Q: What does DFT-HSE06 give for Fe₃Li₂SbO₈ (#186)?
A: The size of the largest magnetic moment inside any iron atomic sphere is 4.00 μB and the size of the largest magnetic moment inside any oxygen atomic sphere is 0.35 μB.

Task: estimate the r2SCAN+rVV10 result for VU₂Rb₂Se₆ (#12).
Answer: plasma energy 0.58 eV, rms Fermi velocity ⟨v_F²⟩^(1/2) 1.50 ×10⁵ m/s, ρ_0 × λ 234 ×10⁻¹⁶ Ω m², ω_p,min 0.04 eV, maximum Drude plasma frequency 0.95 eV and figure of merit ρλ along the optimal transport axis 91.6 ×10⁻¹⁶ Ω m²

Task: estimate the DFT-r2SCAN result for Fe₂TbSi₂ (#139).
Answer: K_0 131 GPa

Task: estimate the DFT-r2SCAN result for ZnRh₂Ba (#160).
Answer: L* (CIELAB colour) 76, CIELAB a* (+ red, − green) -1, CIELAB b* 4 and C*_ab 4

Task: estimate the DFT-r2SCAN result for Al₅AgSe₈ (#5).
Answer: ∂E_g/∂p 47.5 meV/GPa, calculated change in band gap per unit volumetric strain -1.96 eV, calculated direct-gap volume deformation potential a_V -1.96 eV and bulk modulus −V(∂P/∂V) 41.4 GPa

Task: estimate the r2SCAN+rVV10 result for La6GeAs2S3 (C2/m).
Answer: plasma energy 3.47 eV, rms Fermi velocity ⟨v_F²⟩^(1/2) 6.34 ×10⁵ m/s, ρ_0 × λ 27.0 ×10⁻¹⁶ Ω m², ω_p,min 3.34 eV, maximum Drude plasma frequency 3.56 eV and figure of merit ρλ along the optimal transport axis 26.4 ×10⁻¹⁶ Ω m²

Q: What does r2SCAN+rVV10 give for AgY₂RbTe₄ (#63)?
A: The volume is 32.9 Å³/atom.

Q: What does r2SCAN+rVV10 give for In₂Cs₃Br₇ (#139)?
A: The imaginary part of the interband dielectric function at 3 eV is 0.24 and the imaginary part of the interband dielectric function at 5 eV is 1.9.

Q: What does DFT-r2SCAN give for RuScYO₆ (#163)?
A: The volume is 12.6 Å³/atom.

Task: estimate the DFT-r2SCAN result for AlIn₂Sc₅ (#139).
Answer: K_0 69 GPa

Q: What does r2SCAN+rVV10 give for AgSbSe2 (Cm)?
A: The DOS at E_F is 0.023 per eV per atom.

Task: estimate the DFT-r2SCAN result for MgHfPt4Si2 (Amm2).
Answer: DOS at E_F 0.22 per eV per atom

Q: What does DFT-r2SCAN give for Dy2Co3Ge5 (C2/c)?
A: The ΔH_f is -0.54 eV/atom.

Q: What does DFT-HSE06 give for Tl2BaNbCl8 (P2/m)?
A: The calculated band-gap energy is 1.82 eV.

Q: What does DFT-r2SCAN give for YBiP₂O₈ (#119)?
A: The elastic stiffness C11 is 241 GPa, the elastic stiffness C12 is 35.0 GPa, the elastic stiffness C13 is 97.5 GPa, the elastic stiffness C33 is 357 GPa, the elastic stiffness C44 is 54.5 GPa and the elastic stiffness C66 is 10.9 GPa.

Q: What does DFT-r2SCAN give for Au₂PdTa (#11)?
A: The Ta-site μ_spin magnitude (incl. SOC) is 0.15 μB.